DFT results

B2PAs (Cm) (biaxially strained by +1.2% in the (10-10) plane ({211} in cubic notation)) was studied in GW (G0W0@PBEsol), where its calculated largest spacing between adjacent energy levels near the Fermi level equals 1.433 eV and its calculated HOMO-LUMO gap equals 1.433 eV.
A neutral Si-site vacancy (v_Si) (site 1 of 8) in TiV2WSi8 (P2) (supercell size: 36 atoms) was studied in HISS+SOC, where its average DOS within approximately ±0.4 eV of the Fermi level equals 0.257 states/eV per atom.
Cd-site Li (Li_Cd) in FrCdCl3 (Pm-3m) (1 out of 8) was studied in AM05+U (remark: doubtful), where its net magnetic moment of the simulation cell (spin only) equals 0.996 Bohr magnetons.
Within DFT-r2SCAN, the (100) surface of NaBGeO4 (I-4) (12.1 Å film) is found to have an E_vac − E_CBM of 3.92 eV.
An isolated sheet of In2Ga4Te3Se3 (Cm) (1-layer) was studied in r2SCAN+D3(BJ), where its calculated lowest direct bandgap equals 1.759 eV.
The (11-20) surface of HgBiAs (P3m1) (4.1 Å film) was studied in HISS+SOC, where its calculated lowest direct bandgap equals 0.772 eV.
Within DFT-r2SCAN, NiPdSi (P-62m) (remark: doubtful: the cell and its end members may not have kept one structure) is found to have an energy of mixing ΔE_mix (reference states: Pd2Si and Ni2Si, both in space group P-62m) of 124.2 meV atom⁻¹.
Within DFT-PBEsol, BiSb3O2S4 (Cm) (remark: doubtful) is found to have an effective mass of electrons of 0.28 m₀.
Within DFT-r2SCAN, a neutral Al vacancy (site 3 of 3) in GaAl4B3P8 (Cm) (32-atom cell) (remark: doubtful: the cell, or its vacuum, may be too small for this result) is found to have a net magnetic moment of the simulation cell (spin only) of 0.939 Bohr magnetons and a largest single-site spin moment (m_max) of 0.284 Bohr magnetons.
Within DFT-HSE06, a neutral O-site vacancy (V_O) (site 2 of 3) in BaGeAs2O8 (C2/m) (36-site supercell, all Δμ = 0 relative to the elemental phases) (remark: doubtful: two programs disagree under PBEsol) is found to have an E_form of 2.21 eV.
Within DFT-PBEsol, a (010)-oriented surface of FeCo3Pt (P21/m) (7.2 Å thick film) is found to have a magnetic moment of 1.69 μB/atom.
LiZn7Ag6 (Amm2) was studied in DFT-r2SCAN, where its calculated band gap equals 0.00 eV.